{"compound": "SSeTeZr", "space_group": "P2_1/m", "method": "r2SCAN+rVV10", "n(Zr 4d) per atom summed over filled states": 2.8, "n(Te 5s) per atom summed over filled states": 1.9, "Te 5s-band center vs. E_F (occupied states) [eV]": -11.01, "n(Te 5p) per atom summed over filled states": 4.0, "Te 5p-band center vs. E_F (occupied states) [eV]": -2.88, "n(Se 4p) per atom summed over filled states": 4.4}
{"compound": "BaO5RuSr2", "space_group": "Immm", "method": "DFT (r2SCAN)", "n(Ba 5p) per atom summed over filled states": 5.9, "Ba 5p-band center vs. E_F (occupied states) [eV]": -13.01, "n(Ru 4d) per atom summed over filled states": 5.9, "Ru 4d-band center vs. E_F (occupied states) [eV]": -4.03, "n(O 2p) per atom summed over filled states": 5.1, "O 2p-band center vs. E_F (occupied states) [eV]": -3.79}
{"compound": "CoH4La", "space_group": "Cmcm", "method": "DFT (r2SCAN)", "n(La 5d) per atom summed over filled states": 2.0, "normalized first moment of the occupied La 5d projected density of states about the VBM [eV]": -4.31, "n(La 4f) per atom summed over filled states": 0.2, "normalized first moment of the occupied La 4f projected density of states about the VBM [eV]": -2.96, "n(Co 3d) per atom summed over filled states": 7.8, "normalized first moment of the occupied Co 3d projected density of states about the VBM [eV]": -2.17}
{"compound": "Br9Cs3La2", "space_group": "R-3c", "method": "r2SCAN+rVV10", "n(Cs 5p) per atom summed over filled states": 6.0, "normalized first moment of the occupied Cs 5p projected density of states about the VBM [eV]": -6.57, "n(La 5d) per atom summed over filled states": 1.7, "n(La 4f) per atom summed over filled states": 0.2, "normalized first moment of the occupied La 4f projected density of states about the VBM [eV]": -0.75, "n(Br 4p) per atom summed over filled states": 5.5}